Computed values

| compound | space group | system | experimental value | theory | remark | result |
|---|---|---|---|---|---|---|
| Mg4Zn4Te5Se3 | No. 6 | - | - | HSE06@PBE | - | theoretical bandgap 2.0 eV |
| (100)-oriented Ga3Al2AsSb4 surface | No. 44 | 6.4 Å film | - | LDA | - | EA 4.8 eV |
| WMoSe3Te | No. 44 | - | - | HSE06 | - | theoretical largest gap near EF 1.126 eV; theoretical energy of the lowest unoccupied state relative to the highest occupied state 1.126 eV |
| HfTi4C2N3 | No. 8 | neutral point defect V_N (site 1 of 3), 30-atom cell, from the pure elements | - | PBE | - | E_f 2.6 eV |
| GeMg2Se3 | P-3m1 | (11-20) surface, 3.9 Å film | - | HSE06 | - | ionization energy 6.3 eV |
| Hf3MoW2C3N3 | No. 157 | - | - | PBE | doubtful: it includes the strain energy of another functional's geometry | energy of mixing ΔE_mix (reference states: HfMoCN and HfWCN, both in space group P3m1) -1.829 meV/atom |
| Ag2S | Cmcm | As substituting for S, under -1% of biaxial strain in the (001) plane, 12.5% As | undoped Ag2S (P21/c): band gap = 1.14 eV | r2SCAN+rVV10 | - | theoretical largest gap near EF 0.810 eV; theoretical energy of the lowest unoccupied state relative to the highest occupied state 0.000 eV |
| Sc3Al2N5 | C2/m | - | - | MACE-MPA-0 (machine-learned potential) | - | formation energy -1.6 eV/atom |
| (010)-oriented Al5PAs3Sb surface | No. 44 | 6.1 Å film | - | PBEsol | doubtful: it includes the strain energy of another functional's geometry | surface formation energy 0.8 J/m² |
| Cu4SO | No. 215 | - | - | MACE-MPA-0 (machine-learned potential) | - | mean atomic volume 17 A^3/atom |
| (0001)-oriented 4H-Ge surface | - | 13.1 Å film, hydrogen-capped | - | PBE | - | EA 4.1 eV |
| PtAsF | No. 156 | - | - | rev-vdW-DF2 | - | mean atomic volume 17 A^3/atom |